{"compound": "ZrSi3C4", "space_group": "P3m1, no. 156", "method": "MACE-MPA-0 (machine-learned potential)", "elastic constant C11 [GPa]": 164.4, "elastic constant C12 [GPa]": 248.8, "elastic constant C13 [GPa]": 92.56, "elastic constant C33 [GPa]": 438.8, "elastic constant C44 [GPa]": -6479}
{"compound": "marcasite-type ruthenium ditelluride", "space_group": "Pnnm, no. 58", "system": "uniaxial strain ε = +2.4% along [100]", "method": "PET-MAD-S 1.6 (machine-learned potential)", "lowest optical phonon at the zone centre (negative if imaginary) [cm⁻¹]": 102.8}
{"compound": "AuGaNBr", "space_group": "R3m, no. 160", "method": "PBEsol", "remark": "doubtful", "mean Fermi velocity [10⁵ m/s]": 2.595}
{"compound": "WMoO4", "space_group": "P-421m, no. 113", "method": "r2SCAN", "volume [Å³/atom]": 11.1}
{"compound": "Pd8PI", "space_group": "P-4, no. 81", "method": "PET-MAD-S 1.6 (machine-learned potential)", "energy of formation [eV/atom]": -0.17}
{"compound": "HfMoSe3Te", "space_group": "P3m1, no. 156", "system": "under +3.38% shear between [11-20] and [0001]", "method": "rSCAN", "density of states within about 0.2 eV of the Fermi level [states/eV per atom]": 0.284}
{"compound": "Ni3Au3Sn2", "space_group": "Pm, no. 6", "method": "r2SCAN", "remark": "doubtful: it includes the strain energy of another functional's geometry", "energy of formation [eV/atom]": 0.00}
{"compound": "Cd2SSe", "space_group": "Cm", "system": "Cm order with 50% unlike pairs", "method": "WC", "energy relative to the Cm order with 44% unlike pairs [meV/atom]": -1.048}